| formula | space group | system | expt. | method | remark | result |
|---|---|---|---|---|---|---|
| YRh4B4 | P42/nmc | Ga substituting for B, 1 in 16 | - | PBEsol | - | substitution energy E_sub 0.35 eV |
| TiVGe | I4/mmm, no. 139 | (001) surface, 20.8 Å thick film | - | r2SCAN | - | mean nearest-neighbour distance 2.566 angstrom; film thickness (nucleus to nucleus) 18.19 angstrom; shortest nearest-neighbor distance 2.541 angstrom |
| NaSrLaF6 | P3, no. 143 | neutral F-site vacancy (V_F) (next to 8 F, 2 La, 1 Na and 1 Sr), 27-atom host supercell | - | PBEsol | - | net magnetic moment of the simulation cell (spin only) 1 μ_B; maximum local spin moment 0.082 μ_B |
| V9Ir | C2/m, no. 12 | (100) surface, 12.0 Å thick film | - | HSE06 | - | computed VBM–CBM gap 0.00 eV |
| AlFe9Si6 | P1, no. 1 | middle dopant–dopant configuration | - | HSE06 | doubtful: it includes the strain energy of another functional's geometry | binding energy Eb of the defect pair (negative for attraction) 0.724 eV |
| Zr3TiNi4Ge4 | P-43m | - | - | HSE06 | - | formation enthalpy -0.86 eV/atom |
| ordered CsSrP0.5As0.5 | P4mm, no. 99 | Si substituting for As (Si_As), Si doping level: 12.5% | - | r2SCAN | - | net magnetic moment of the simulation cell (spin only) 1 μ_B |
| Y6AsSb5 | C2/m, no. 12 | - | - | HSE06 | - | DOS within ~0.4 eV of EF 0.100 states/eV per atom |
| FeCoAl | P3m1, no. 156 | neutral Fe-site vacancy (V_Fe) (14-fold site), 36-atom host supercell | - | mBEEF | - | DOS within ~0.4 eV of EF 0.627 states/eV per atom; spin polarisation near the Fermi level -37.25 %; net magnetic moment of the simulation cell (spin only) 37.39 μ_B; maximum local spin moment 2.774 μ_B |
| SrCa2Mg2Ga2 | R-3m, no. 166 | (11-20) surface, 12.1 Å thick film | - | BEEF-vdW | - | electron work function 3.49 eV |
| LaScNi2Sn2 | P-3m1, no. 164 | (10-10) surface, 15.3 Å thick film | - | HSE03 | - | DOS within ~0.2 eV of EF 0.498 states/eV per atom |
| iron(II) pyrophosphate | C2/m, no. 12 | neutral O-site vacancy (V_O) (site 3 of 3), 33-atom host supercell | - | mBEEF | - | net magnetic moment of the simulation cell (spin only) 24 μ_B; maximum local spin moment 3.691 μ_B |
| Sn3BiTe4 | R-3m, no. 166 | (10-10) surface, 4.0 Å thick film | - | LDA | doubtful: the cells may differ in a second way, such as a distortion that only some of them made, so their differences needn't come from the stated change | DOS within ~0.2 eV of EF 0.411 states/eV per atom |
| Sc2Ga8Al | P4/mmm | - | - | PBEsol | - | DOS within ~0.4 eV of EF 0.364 states/eV per atom |
| Cd6STe5 | C222, no. 21 | Sb substituting for Te (Sb_Te) (site 1 of 3), substitution level 1/20 | - | MS1 | doubtful: it includes the strain energy of another functional's geometry | substitution energy E_sub 1.75 eV |
| CuAl5 | - | (110) slab, film thickness ~9 Å, {111}-oriented with respect to the parent cubic axes, Ga in place of the outermost Al | - | HSE06 | - | DOS within ~0.2 eV of EF 0.332 states/eV per atom |
| Mn4CoAl5 | P4/mmm | (110) surface, 7.8 Å film | - | r2SCAN+rVV10 | doubtful | spin polarisation near the Fermi level -36.92 % |
| Sr3Ga3N5 | P-1, no. 2 | neutral Sr-site vacancy (V_Sr) (site 3 of 3), 44-atom host supercell | - | PBEsol | doubtful: the moment doesn't fit the electron count, so bands are partly filled on this k-mesh | computed largest energy gap near the Fermi level 1.512 eV; computed E_LUMO − E_HOMO 0.000 eV |
| ordered In0.375Ga0.375Al0.25P0.25As0.75 | C2, no. 5 | - | - | LDA | doubtful: it includes the strain energy of another functional's geometry | ΔH_mix relative to In3AlPAs3 (Pmm2) and Ga3AlPAs3 (Pmm2) 5.039 meV atom⁻¹ |
| body-centered tetragonal elemental tin | I4/mmm, no. 139 | (101) surface, 7.7 Å thick film | Sn (I41/amd): mean surface energy 0.673 J/m² (at melting point, in vacuum, zero creep) | PET-MAD-S 1.6 (machine-learned potential) | - | specific surface energy 0.38 J/m2 |
| LuLi3Ag2 | C2/m | - | - | WC | - | computed VBM–CBM gap 0.00 eV |
| LiFePb2O6 | C2/c, no. 15 | - | - | r2SCAN | not the ground state | total magnetic moment per atom 0.50 Bohr magnetons per atom |
| La6YS8 | I4/mmm, no. 139 | neutral S-site vacancy (V_S) (6-fold site), 30-atom host supercell | - | PBEsol | - | DOS within ~0.4 eV of EF 0.477 states/eV per atom |
| AlBiO₄ | Cmmm | neutral antisite aluminum on the bismuth sublattice, supercell size: 24 atoms, reference: pure elements | - | MACE-MPA-0 (machine-learned potential) | - | formation enthalpy -2.91 eV |